Calculated properties

the surface reaction AlH(CH3)2F(ads) + RuF4(ads) → Ru(CH3)F4(ads) + AlH(CH3)F(ads) on Al/Ru-terminated RuAl(110) was studied in r2SCAN+rVV10//rev-vdW-DF2 (remark: this method puts whole depositions too far uphill; the energy of spin polarization is rev-vdW-DF2's; the slab's lower magnetic state isn't used), where its energy change of the surface reaction, each species adsorbed on its own equals -0.47 eV.
Within HSE06, oxygen interstitial defect in a-In-Zn-O, In/Zn = 2/1 (mean over 4 sites with 2 In + 2 Zn around the defect's anion) (remark: a learned potential made the glass; not checked against measurements; it may sooner change its charge at most sites; a lower hop is often missed) is found to have a lowest single-hop barrier (charge -2, the spare oxide ion moves on) of 0.90 eV.
A complex of a boron dopant on a silicon site and an aluminum dopant on a silicon site (B$_\text{Si}$–Al$_\text{Si}$) in 4H-carborundum (most favourable atomic arrangement for each defect charge) was studied in DD-r2SCAN (remark: the pair may not be bound; its two charges lie on unlike sites or axes; not checked against measurements), where its (-/2-) defect level above the top of the valence band equals 1.24 eV, its pressure coefficient of the energy separation from the VBM up to the (-1/-2) level equals -15 meV/GPa and its pressure coefficient of the depth of the (-1/-2) charge transition level below the conduction band edge equals 18 meV/GPa.
Ca on Ga's site in GaAlSb2 [P-4m2] (an ordered alloy, with the pure elements as reservoirs) was studied in r2SCAN+rVV10 with HSE06 band edges (remark: not checked against measurements), where its energy of defect formation with the Fermi level at the gap centre equals 0.05 eV and its lowest-formation-energy charge state at midgap equals -1 e.
Within HSE06 on r2SCAN+rVV10 geometries, scandium-doped tetragonal Hf$_{0.5}$Zr$_{0.5}$O$_2$ (space group P42/nmc) with Sc on 12.5% of its cation sites and compensating vacancies on 3.12% of its O sites (epitaxially strained to the (111) plane of the polar phase at 0% biaxial strain, in its own lowest-energy orientation, single Hf$_{14}$Zr$_{14}$Sc$_4$O$_{62}$ SQS) (remark: not checked against measurements) is found to have a HOMO energy relative to the polar Pca2_1 film, anion-aligned of -0.09 eV and a ΔE$_C$ relative to the polar Pca21 film (aligned at the anions) of 0.37 eV.
An O atom (bonded to 3 In and 1 Zn; 2.00 Å from the defect) at an O vacancy (charge +2; the missing O was bonded to 3 In and 1 Zn; nearest metals Zn at 1.8 Å, In at 2.5 Å, In at 2.7 Å, In at 2.7 Å and Zn at 3.0 Å) in In-Zn-O in the amorphous phase (In:Zn at. ratio 1:1) was studied in r2SCAN (remark: such values missed their lab check; a learned potential made the glass; includes a lasting rearrangement of the glass), where its ¹⁷O quadrupolar coupling constant C_Q equals -2.90 MHz and its η (EFG) equals 0.31.
Within LAK on r2SCAN geometries, a Ga atom (bonded to 4 O; 3.40 Å from the defect) at an O vacancy holding one H (charge +1; as H on metal; the missing O was bonded to 3 Ga; nearest metals Ga at 1.9 Å, Ga at 2.2 Å, Ga at 2.6 Å, Ga at 2.7 Å and Ga at 2.9 Å) in Ga$_2$O$_3$ in the amorphous state (remark: such values missed their lab check; a learned potential made the glass) is found to have a ⁷¹Ga NMR quadrupolar coupling parameter C_Q of 18.0 MHz.
A manganese dopant on a silicon site (Mn$_\text{Si}$) in zircon (ZrSiO$_4$) was studied in DD-RSH-CAM (remark: this method missed its lab check on levels), where its PL band width W(300 K) for hole capture by the -2 state equals 0.89 eV.